First-principles data

Within GGA-PBEsol, polar orthorhombic (Pca21) HfO2 with Si on 3.12% of the cation sites and Sn on 3.12% of the cation sites (stress-free, one quasi-random Hf30SiSnO64 cell, single domain, axis 1 the long one and 3 along the polarization as counted from fluorite) (remark: not checked against measurements) is found to have a piezoelectric stress coefficient e33 of -1.66 C m⁻², a piezoelectric stress coefficient e31 of -2.35 C m⁻², a piezoelectric stress coefficient e32 of -1.64 C m⁻², a piezoelectric stress coefficient e15 of -0.45 C m⁻² and a piezoelectric stress coefficient e24 of 0.75 C m⁻².
the polar Pca2₁ phase of ZrO2 with 9.38 cat.% Sr and compensating vacancies on 4.69% of O sites (fully relaxed, one Zr29Sr3O61 special quasirandom structure (SQS), single-domain, x_1 along the long axis and x_3 along P, with P referenced to fluorite) was studied in r²SCAN+rVV10 (remark: not checked against measurements), where its piezoelectric stress coefficient e33 equals -1.24 C m⁻², its piezoelectric stress coefficient e31 equals 0.08 C m⁻², its piezoelectric stress coefficient e32 equals -1.08 C m⁻², its piezoelectric stress coefficient e15 equals 0.30 C m⁻² and its piezoelectric stress coefficient e24 equals 0.75 C m⁻².
Within r²SCAN+rVV10, polar orthorhombic (Pca21) Hf0.5Zr0.5O2 with Sc on 6.25% of the cation sites and compensating vacancies on 1.56% of the O sites ((111) film at 0% biaxial strain, one quasi-random Hf15Zr15Sc2O63 cell, single domain, axis 1 the long one and 3 along the polarization as counted from fluorite) (remark: not checked against measurements) is found to have a piezoelectric stress coefficient e33 of -1.24 C m⁻², a piezoelectric stress coefficient e31 of -1.29 C m⁻², a piezoelectric stress coefficient e32 of -1.49 C m⁻², a piezoelectric stress coefficient e15 of -0.19 C m⁻² and a piezoelectric stress coefficient e24 of 0.68 C m⁻².
the polar Pca2₁ phase of ZrO2 with 3.12 cat.% Zn and compensating vacancies on 1.56% of O sites (film orientation (111), biaxial strain 0%, alloy model: one Zr31ZnO63 SQS, domain state: single, tensor axes: 1 = long axis, 3 = P direction from the fluorite reference) was studied in r²SCAN (remark: not checked against measurements), where its piezoelectric stress coefficient e33 equals -1.35 C m⁻², its piezoelectric stress coefficient e31 equals -1.92 C m⁻², its piezoelectric stress coefficient e32 equals -1.91 C m⁻², its piezoelectric stress coefficient e15 equals -0.28 C m⁻² and its piezoelectric stress coefficient e24 equals 0.68 C m⁻².
polar orthorhombic (space group No. 29) HfO2 with Ce on 12.5% of cation sites, the dopants arranged to fill adjacent cation planes normal to c in turn (fully relaxed (zero stress), Hf28Ce4O64 supercell, single ferroelectric domain, Voigt axes 1 ∥ long lattice vector and 3 ∥ P counted from fluorite) was studied in r²SCAN+rVV10 (remark: not checked against measurements), where its piezoelectric stress coefficient e33 equals -1.54 C m⁻², its piezoelectric stress coefficient e31 equals -1.49 C m⁻², its piezoelectric stress coefficient e32 equals -1.56 C m⁻², its piezoelectric stress coefficient e15 equals -0.15 C m⁻² and its piezoelectric stress coefficient e24 equals 0.60 C m⁻².
the polar Pca2₁ phase of ZrO2 with 12.5 cat.% Lu and compensating vacancies on 3.12% of O sites (fully relaxed, one Zr28Lu4O62 special quasirandom structure (SQS), single-domain, x_1 along the long axis and x_3 along P, with P referenced to fluorite) was studied in GGA-PBEsol (remark: not checked against measurements; functionals disagree widely), where its piezoelectric stress coefficient e33 equals -0.51 C m⁻².
Within HSE, wurtzite GaN with Ge on 18.8% of the cation sites and compensating vacancies on 6.25% of the cation sites (stress-free, one quasi-random Ga36Ge9N48 cell, single domain) (remark: not checked against measurements) is found to have a piezoelectric stress coefficient e33 of 0.76 C m⁻², a piezoelectric stress coefficient e31 of -0.41 C m⁻², a piezoelectric stress coefficient e15 of -0.28 C m⁻² and an effective thin-film piezoelectric coefficient e31,f of -0.59 C m⁻².
Within r²SCAN+rVV10, polar orthorhombic (Pca21) ZrO2 with Ce on 12.5% of the cation sites (film orientation (001), biaxial strain 0%, alloy model: one Zr28Ce4O64 SQS, domain state: single, tensor axes: 1 = long axis, 3 = P direction from the fluorite reference) (remark: not checked against measurements) is found to have a piezoelectric stress coefficient e33 of -1.82 C m⁻², a piezoelectric stress coefficient e31 of -1.48 C m⁻², a piezoelectric stress coefficient e32 of -1.81 C m⁻², a piezoelectric stress coefficient e15 of -0.17 C m⁻² and a piezoelectric stress coefficient e24 of 0.73 C m⁻².
the polar Pca2₁ phase of ZrO2 with 6.25 cat.% Fe and compensating vacancies on 1.56% of O sites (fully relaxed, one Zr30Fe2O63 special quasirandom structure (SQS), single-domain, x_1 along the long axis and x_3 along P, with P referenced to fluorite) was studied in LDA (remark: not checked against measurements), where its piezoelectric stress coefficient e33 equals -1.38 C m⁻², its piezoelectric stress coefficient e31 equals -0.72 C m⁻², its piezoelectric stress coefficient e32 equals -1.64 C m⁻², its piezoelectric stress coefficient e15 equals -0.09 C m⁻² and its piezoelectric stress coefficient e24 equals 0.91 C m⁻².
wurtzite GaN with Sc on 16.7% of the cation sites ((0001) film at 0% biaxial strain, one quasi-random Ga40Sc8N48 cell, single domain) was studied in LDA (remark: not checked against measurements), where its piezoelectric stress coefficient e33 equals 1.24 C m⁻², its piezoelectric stress coefficient e31 equals -0.52 C m⁻², its piezoelectric stress coefficient e15 equals -0.31 C m⁻² and its effective thin-film piezoelectric coefficient e31,f equals -1.00 C m⁻².
Within r²SCAN+rVV10, polar orthorhombic (Pca21) ZrO2 with Ba on 3.12% of the cation sites and Ta on 6.25% of the cation sites (stress-free, one quasi-random Zr29Ta2BaO64 cell, single domain, axis 1 the long one and 3 along the polarization as counted from fluorite) (remark: not checked against measurements) is found to have a piezoelectric stress coefficient e33 of -1.76 C m⁻², a piezoelectric stress coefficient e31 of -1.99 C m⁻², a piezoelectric stress coefficient e32 of -1.94 C m⁻², a piezoelectric stress coefficient e15 of -0.24 C m⁻² and a piezoelectric stress coefficient e24 of 0.81 C m⁻².
Within r²SCAN, wurtzite Zn0.67Mg0.33O with substitutional Li on 4.17% of cations, charge-compensated by O vacancies on 2.08% of the O sublattice (zero stress, one Zn30Mg16Li2O47 special quasirandom structure (SQS), single-domain) (remark: not checked against measurements) is found to have a piezoelectric stress coefficient e33 of 1.43 C m⁻², a piezoelectric stress coefficient e31 of -0.60 C m⁻², a piezoelectric stress coefficient e15 of -0.43 C m⁻² and an effective thin-film piezoelectric coefficient e31,f of -1.39 C m⁻².
wurtzite GaN with Lu on 16.7% of the cation sites ((0001) film at -2% biaxial strain, one quasi-random Ga40Lu8N48 cell, single domain) was studied in r²SCAN+rVV10 (remark: not checked against measurements), where its piezoelectric stress coefficient e33 equals 0.81 C m⁻², its piezoelectric stress coefficient e31 equals -0.61 C m⁻², its piezoelectric stress coefficient e15 equals -0.43 C m⁻² and its effective thin-film piezoelectric coefficient e31,f equals -0.91 C m⁻².
polar orthorhombic (Pca21) ZrO2 with Y on 12.5% of the cation sites, Ge on 6.25% of the cation sites and compensating vacancies on 3.12% of the O sites (stress-free, one quasi-random Zr26Y4Ge2O62 cell, single domain, axis 1 the long one and 3 along the polarization as counted from fluorite) was studied in r²SCAN+rVV10 (remark: not checked against measurements; the polar phase is strongly distorted; functionals disagree widely), where its piezoelectric stress coefficient e33 equals -0.65 C m⁻².
the polar Pca2₁ phase of Hf0.75Zr0.25O2 with 6.25 cat.% Ga and compensating vacancies on 1.56% of O sites (fully relaxed, one Hf23Zr7Ga2O63 special quasirandom structure (SQS), single-domain, x_1 along the long axis and x_3 along P, with P referenced to fluorite) was studied in r²SCAN (remark: not checked against measurements), where its piezoelectric stress coefficient e33 equals -1.23 C m⁻², its piezoelectric stress coefficient e31 equals -2.08 C m⁻², its piezoelectric stress coefficient e32 equals -1.59 C m⁻², its piezoelectric stress coefficient e15 equals -0.37 C m⁻² and its piezoelectric stress coefficient e24 equals 0.78 C m⁻².
Within LDA, the polar Pca2₁ phase of HfO2 with 3.12 cat.% Ba and compensating vacancies on 1.56% of O sites (film orientation (111), biaxial strain -1%, alloy model: one Hf31BaO63 SQS, domain state: single, tensor axes: 1 = long axis, 3 = P direction from the fluorite reference) (remark: not checked against measurements) is found to have a piezoelectric stress coefficient e33 of -1.80 C m⁻², a piezoelectric stress coefficient e31 of -1.16 C m⁻², a piezoelectric stress coefficient e32 of -1.63 C m⁻², a piezoelectric stress coefficient e15 of -0.12 C m⁻² and a piezoelectric stress coefficient e24 of 0.63 C m⁻².
Within GGA-PBEsol, polar orthorhombic (Pca21) Hf0.5Zr0.5O2 with Gd on 12.5% of the cation sites and compensating vacancies on 3.12% of the O sites ((111) film at 0% biaxial strain, one quasi-random Hf14Zr14Gd4O62 cell, single domain, axis 1 the long one and 3 along the polarization as counted from fluorite) (remark: not checked against measurements) is found to have a piezoelectric stress coefficient e33 of -0.63 C m⁻², a piezoelectric stress coefficient e31 of -0.01 C m⁻², a piezoelectric stress coefficient e32 of -0.98 C m⁻², a piezoelectric stress coefficient e15 of 0.23 C m⁻² and a piezoelectric stress coefficient e24 of 0.77 C m⁻².
Within LDA, wurtzite-type AlN with boron substituted on 16.7% and gadolinium on 16.7% of the cation sites (zero stress, one Al32B8Gd8N48 special quasirandom structure (SQS), single-domain) (remark: not checked against measurements) is found to have a piezoelectric stress coefficient e33 of 1.89 C m⁻², a piezoelectric stress coefficient e31 of -0.49 C m⁻², a piezoelectric stress coefficient e15 of -0.41 C m⁻² and an effective thin-film piezoelectric coefficient e31,f of -1.25 C m⁻².
Hf0.5Zr0.5O2 in the polar orthorhombic Pca2_1 structure doped with Ge at 6.25% of cation sites and containing uncompensated O vacancies at 3.12% of O sites (fully relaxed, one Hf15Zr15Ge2O62 special quasirandom structure (SQS), single-domain, x_1 along the long axis and x_3 along P, with P referenced to fluorite) was studied in r²SCAN+rVV10 (remark: not checked against measurements; functionals disagree widely), where its piezoelectric stress coefficient e33 equals -2.07 C m⁻².
Within GGA-PBEsol, Al0.75Sc0.25N (wurtzite), La content 16.7% of cation sites ((0001) film, -2% biaxial strain, one Al28Sc12La8N48 SQS, single-domain) (remark: not checked against measurements) is found to have a piezoelectric stress coefficient e33 of 1.56 C m⁻², a piezoelectric stress coefficient e31 of -0.85 C m⁻², a piezoelectric stress coefficient e15 of -0.77 C m⁻² and an effective thin-film piezoelectric coefficient e31,f of -1.62 C m⁻².
Within r²SCAN, polar orthorhombic (Pca21) ZrO2 with Al on 6.25% of the cation sites, compensating vacancies on 1.56% of the O sites and uncompensated vacancies on 3.12% of the O sites (stress-free, one quasi-random Zr30Al2O61 cell, single domain, axis 1 the long one and 3 along the polarization as counted from fluorite) (remark: not checked against measurements) is found to have a piezoelectric stress coefficient e33 of -1.02 C m⁻², a piezoelectric stress coefficient e31 of -0.81 C m⁻², a piezoelectric stress coefficient e32 of -1.18 C m⁻², a piezoelectric stress coefficient e15 of -0.11 C m⁻² and a piezoelectric stress coefficient e24 of 1.08 C m⁻².
Within HSE, Ga0.75Sc0.25N (wurtzite), Y content 8.33% of cation sites (zero stress, one Ga32Sc12Y4N48 special quasirandom structure (SQS), single-domain) (remark: not checked against measurements) is found to have a piezoelectric stress coefficient e33 of 1.87 C m⁻², a piezoelectric stress coefficient e31 of -0.54 C m⁻², a piezoelectric stress coefficient e15 of -0.27 C m⁻² and an effective thin-film piezoelectric coefficient e31,f of -1.52 C m⁻².
Within LDA, GaN (wurtzite), Lu content 8.33% of cation sites ((0001) film, -1% biaxial strain, one Ga44Lu4N48 SQS, single-domain) (remark: not checked against measurements) is found to have a piezoelectric stress coefficient e33 of 0.86 C m⁻², a piezoelectric stress coefficient e31 of -0.57 C m⁻², a piezoelectric stress coefficient e15 of -0.36 C m⁻² and an effective thin-film piezoelectric coefficient e31,f of -0.84 C m⁻².
wurtzite Al0.75Sc0.25N with Y on 16.7% of the cation sites (stress-free, one quasi-random Al28Sc12Y8N48 cell, single domain) was studied in r²SCAN+rVV10 (remark: not checked against measurements), where its piezoelectric stress coefficient e33 equals 2.54 C m⁻², its piezoelectric stress coefficient e31 equals -0.77 C m⁻², its piezoelectric stress coefficient e15 equals -0.31 C m⁻² and its effective thin-film piezoelectric coefficient e31,f equals -2.45 C m⁻².
the polar Pca2₁ phase of HfO2 with 12.5 cat.% Al and compensating vacancies on 3.12% of O sites (film orientation (001), biaxial strain +2%, alloy model: one Hf28Al4O62 SQS, domain state: single, tensor axes: 1 = long axis, 3 = P direction from the fluorite reference) was studied in GGA-PBEsol (remark: not checked against measurements; a more distorted form of the stress-free polar phase is lower), where its piezoelectric stress coefficient e33 equals -2.60 C m⁻², its piezoelectric stress coefficient e31 equals -2.86 C m⁻², its piezoelectric stress coefficient e32 equals -1.32 C m⁻², its piezoelectric stress coefficient e15 equals -0.22 C m⁻² and its piezoelectric stress coefficient e24 equals 0.41 C m⁻².
wurtzite Al0.75Sc0.25N with O on 6.25% of the anion sites and compensating vacancies on 2.08% of the cation sites ((0001) film at 0% biaxial strain, one quasi-random Al35Sc12N45O3 cell, single domain) was studied in GGA-PBEsol (remark: not checked against measurements), where its piezoelectric stress coefficient e33 equals 2.15 C m⁻², its piezoelectric stress coefficient e31 equals -0.68 C m⁻², its piezoelectric stress coefficient e15 equals -0.27 C m⁻² and its effective thin-film piezoelectric coefficient e31,f equals -1.81 C m⁻².
Within r²SCAN+rVV10, wurtzite-type GaN with calcium substituted on 8.33% and zirconium on 8.33% of the cation sites ((0001) film, 0% biaxial strain, one Ga40Ca4Zr4N48 SQS, single-domain) (remark: not checked against measurements) is found to have a piezoelectric stress coefficient e33 of 1.14 C m⁻², a piezoelectric stress coefficient e31 of -0.48 C m⁻², a piezoelectric stress coefficient e15 of -0.33 C m⁻² and an effective thin-film piezoelectric coefficient e31,f of -0.90 C m⁻².
Within r²SCAN, polar o-HfO2 co-doped on the cation sublattice with Lu (6.25%) and Ta (6.25%) (fully relaxed, one Hf28Lu2Ta2O64 special quasirandom structure (SQS), single-domain, x_1 along the long axis and x_3 along P, with P referenced to fluorite) (remark: not checked against measurements) is found to have a piezoelectric stress coefficient e33 of -1.27 C m⁻², a piezoelectric stress coefficient e31 of -1.92 C m⁻², a piezoelectric stress coefficient e32 of -1.46 C m⁻², a piezoelectric stress coefficient e15 of -0.30 C m⁻² and a piezoelectric stress coefficient e24 of 0.65 C m⁻².
Within GGA-PBEsol, the polar Pca2₁ phase of HfO2 with 6.25 cat.% In and compensating vacancies on 1.56% of O sites (film orientation (111), biaxial strain +2%, alloy model: one Hf30In2O63 SQS, domain state: single, tensor axes: 1 = long axis, 3 = P direction from the fluorite reference) (remark: not checked against measurements) is found to have a piezoelectric stress coefficient e33 of -1.27 C m⁻², a piezoelectric stress coefficient e31 of -2.28 C m⁻², a piezoelectric stress coefficient e32 of -1.48 C m⁻², a piezoelectric stress coefficient e15 of -0.34 C m⁻² and a piezoelectric stress coefficient e24 of 0.59 C m⁻².
Within GGA-PBEsol, Al0.75Sc0.25N (wurtzite), Ga content 33.3% of cation sites (zero stress, one Al20Ga16Sc12N48 special quasirandom structure (SQS), single-domain) (remark: not checked against measurements) is found to have a piezoelectric stress coefficient e33 of 1.86 C m⁻², a piezoelectric stress coefficient e31 of -0.63 C m⁻², a piezoelectric stress coefficient e15 of -0.29 C m⁻² and an effective thin-film piezoelectric coefficient e31,f of -1.55 C m⁻².
polar orthorhombic (Pca21) HfO2 with V on 12.5% of the cation sites and compensating vacancies on 3.12% of the cation sites (stress-free, one quasi-random Hf27V4O64 cell, single domain, axis 1 the long one and 3 along the polarization as counted from fluorite) was studied in r²SCAN (remark: not checked against measurements), where its piezoelectric stress coefficient e33 equals -1.66 C m⁻², its piezoelectric stress coefficient e31 equals -2.55 C m⁻², its piezoelectric stress coefficient e32 equals -1.40 C m⁻², its piezoelectric stress coefficient e15 equals -0.51 C m⁻² and its piezoelectric stress coefficient e24 equals 0.64 C m⁻².
Within r²SCAN+rVV10, polar orthorhombic (Pca21) HfO2 with Sn on 6.25% of the cation sites (fully relaxed, one Hf30Sn2O64 special quasirandom structure (SQS), single-domain, x_1 along the long axis and x_3 along P, with P referenced to fluorite) (remark: not checked against measurements) is found to have a piezoelectric stress coefficient e33 of -1.60 C m⁻², a piezoelectric stress coefficient e31 of -1.98 C m⁻², a piezoelectric stress coefficient e32 of -1.55 C m⁻², a piezoelectric stress coefficient e15 of -0.31 C m⁻² and a piezoelectric stress coefficient e24 of 0.56 C m⁻².